Calculated properties

r2SCAN+rVV10 predicts that Pd5ZnAl2 (031) [Pbam] has a surface energy per unit area of 1.92 J/m².
r2SCAN+rVV10 predicts that BaMgTe2 (111) [Pnma] has a surface energy per unit area of 0.58 J/m².
r2SCAN+rVV10 gives InGa2Te3 (100) [C2/m] a surface energy per unit area of 0.17 J/m².
r2SCAN+U gives the (100) surface of Sr2CrTaO6 [Fm-3m] a surface energy per unit area of 1.40 J/m².
r2SCAN+rVV10 predicts that the (11-3) surface of Ta3Ni7 [C2/m] (no spin) has a surface energy per unit area of 2.68 J/m².
DFT (r2SCAN) predicts that TiSnO4 (110) [Cmmm] has a surface energy per unit area of 1.22 J/m².
DFT (r2SCAN) predicts that Ta6CN (2-1-12) [P-31c] has a surface energy per unit area of 2.53 J/m².
DFT (r2SCAN) gives the (130) surface of V3GaN [Cmcm] a surface energy per unit area of 1.77 J/m².
DFT (r2SCAN) gives Sr2MnRuO6 (001) [I4/m] a surface energy per unit area of 1.10 J/m².
DFT (r2SCAN) gives CaAuIn2 (170) [Cmcm] a surface energy per unit area of 0.78 J/m².
DFT (r2SCAN) predicts that HfVMo (110) [Imma] has a surface energy per unit area of 2.68 J/m².
DFT (r2SCAN) predicts that SrNi2As2 (102) [I4/mmm] (nonmagnetic calculation) has a surface energy per unit area of 0.71 J/m².